Computed values

ScAl7N8 (Cm), Au on Sc's site, an ordered alloy / HSE / nearest-neighbour Au–N distance, charge state +2 2.03 Å / Δr(Au) from the lattice site, q = +2 0.05 Å / nearest-neighbour Au–N distance, charge state +1 2.09 Å / Δr(Au) from the lattice site, q = +1 0.06 Å / nearest-neighbour Au–N distance, charge state 0 2.09 Å / Δr(Au) from the lattice site, q = 0 0.14 Å